DFT results

Within isotropic Eliashberg theory in r2SCAN, Zr2Ga3 (space group Fdd2) is found to have a superconducting transition temperature from isotropic Eliashberg theory of 0.1 K. CaSnH (space group P4/nmm) was studied in isotropic Eliashberg theory in PBEsol, where its superconducting transition temperature from isotropic Eliashberg theory equals 0.2 K. Within isotropic Eliashberg theory in PBEsol, BaLaAu2Sb2 (space group P-3m1) is found to have a superconducting transition temperature from isotropic Eliashberg theory of 1.0 K. Within isotropic Eliashberg theory in PBEsol, BaNF (space group C2/m) is found to have a superconducting transition temperature from isotropic Eliashberg theory of 0.0 K. Within isotropic Eliashberg theory in PBEsol, LaAuGa (space group I41md) is found to have a superconducting transition temperature from isotropic Eliashberg theory of 7.0 K. Sc2IrAu (space group Fm-3m) was studied in isotropic Eliashberg theory in PBEsol, where its superconducting transition temperature from isotropic Eliashberg theory equals 0.2 K. LiCoGa2 (space group Fm-3m) was studied in isotropic Eliashberg theory in PBEsol, where its superconducting transition temperature from isotropic Eliashberg theory equals 0.3 K. Hf2Mo3Zn (space group R-3m) was studied in isotropic Eliashberg theory in r2SCAN, where its superconducting transition temperature from isotropic Eliashberg theory equals 7.6 K.